Computed values

Task: estimate the HSE06+D3(BJ) result for FeSCl7 [P1].
Answer: calculated band gap 3.37 eV

Task: estimate the PBEsol result for rhombohedral B2PAs [R3m] (+2.4% biaxial strain in the (10-10) plane).
Answer: lowest optical phonon at the zone centre (negative if imaginary) 178.2 cm⁻¹, mean electronic relative permittivity 9.751 and long-wavelength refractive index (mean over directions) 3.123

Q: What does r2SCAN+rVV10 give for BaCaHf2O6 [Fm-3m]?
A: The energy of formation is -3.62 eV/atom.

Task: estimate the r²SCAN result for W3MoO12 [I4mm] (remark: doubtful: two programs disagree under PBEsol).
Answer: reflectance at 589 nm 24.46 %, refractive index at 589 nm 2.876 and extinction coefficient at 193 nm 0.920